Simulation summary

compound	symmetry	case	theory	remark	result
HfO2 (amorphous) between the (111) faces of two platinum electrodes	-	Hf atom (bonded to 6 O at 2.04 to 2.50 Å and 1 N at 2.22 Å; bonded to the added N; 3.0 Å into the amorphous HfO2 from the electrode's outer plane) at interstitial N (0.9 Å outside the electrode's outer plane) in a stack	r2SCAN meta-GGA	one small model of the interface; the stack has a lower, rebuilt form	ground-state Bader charge of Hf 2.65 e; number of screening electrons drawn onto the core-hole atom in states within roughly 1 eV of the Fermi energy 0.14
hydroxylated monoclinic HfO2(001) surface (7.6 bridging OH/nm²)	-	surface Hf atom (bonded to 6 O, and to O of the adsorbate; 1.1 Å below the adsorbate-free surface's top heavy atom) beside intact adsorbed MeOH, adsorbed at an areal density of 0.95/nm²	r²SCAN on r²SCAN+rVV10 geometries	-	ground-state Bader charge of Hf 2.64 e; net Bader charge of the core-ionized hafnium atom, core-hole charge included 2.79 e
excess Hf atom in non-crystalline Ru46W28N26	-	initially placed in the largest voids and relaxed, averaged over sites	r2SCAN meta-GGA	a learned potential made the glass	Bader charge of Hf at the transition state of the easiest hop 1.99 e; VB(Hf) at the TS of the lowest-Ea hop 11.9 Å3; local moment on the Hf atom at the top of the lowest migration barrier 0 μ_B; d_min(Hf–X), X = any atom, at the lowest-energy-barrier saddle point 2.10 Å
a-Si2N2O with 1.7 NH2/nm², 3.4 OH/nm² and 3.4 NH/nm²	-	Hf atom (bonded to 4 O, and to O of the surface) of intact adsorbed Hf(OMe)4, adsorbed at an areal density of 0.85/nm²	r²SCAN on r²SCAN+rVV10 geometries	one small patch, and a learned potential made the glass; the surface is metastable, as it has a lower form	ground-state Bader charge of Hf 2.60 e; net Bader charge of the core-ionized hafnium atom, core-hole charge included 2.74 e; Bader electrons gained by the adsorbate upon core-hole creation (overestimates the charge transfer) 0.15
hexagonal La2O3	P-3m1	Hf on La's site next to Zr on La's site, charge +2, on the O site with 4 La at 2.37 to 2.45 Å, atom: Hf with 6 O at 2.11 to 2.16 Å, part of the defect	r2SCAN meta-GGA	-	ground-state Bader charge of Hf 2.60 e
an extra Hf atom in amorphous Ta50C25N25	-	relaxed from the largest voids, mean over sites	r2SCAN meta-GGA	a learned potential made the glass	Bader charge of Hf at the transition state of the easiest hop 1.67 e; VB(Hf) at the TS of the lowest-Ea hop 13.1 Å3; local moment on the Hf atom at the top of the lowest migration barrier 0 μ_B; d_min(Hf–X), X = any atom, at the lowest-energy-barrier saddle point 2.11 Å